[DFT (PBEsol)] Sr2TiSnO6 (Fm-3m), +2% biaxial strain in the (001) plane: mass density = 5.615 g/cm³, average nearest-neighbour interatomic distance = 2.136 angstrom, shortest bond length from Sn to its first coordination sphere = 2.015 angstrom, largest Sn–ligand distance in the first coordination shell = 2.072 angstrom, strain perpendicular to the (001) plane = -1.115 %
[DFT (PBE)] MgCdAl4O8 (F-43m): mass density = 4.277 g/cm³, average nearest-neighbour interatomic distance = 1.960 angstrom, lattice parameter a = 8.333 angstrom, avg. NN distance at the Mg site (4 neighbors) = 2.009 angstrom